Computed values

With PBE0-D3(BJ)//ωB97X-D3(BJ), we obtain for the reaction MoO2Cl2(OH2)(g) + e⁻ → MoO2Cl2⁻(g) + H2O⁺(g) + e⁻ (remark: not checked against measurements) a thermochemical threshold at 0 K of 10.10 eV.